DFT results

| Compound | Symmetry | Case | Theory | Remark | Surface energy γ [J/m²] |
|---|---|---|---|---|---|
| Ti6Co5Cu (001) | #71 | 18.8 Å slab | r2SCAN meta-GGA | doubtful | 2.24 |
| RuIr4 (100) | #87 | 6.0 Å slab | DFT-LDA | doubtful: it includes the strain energy of another functional's geometry | 3.92 |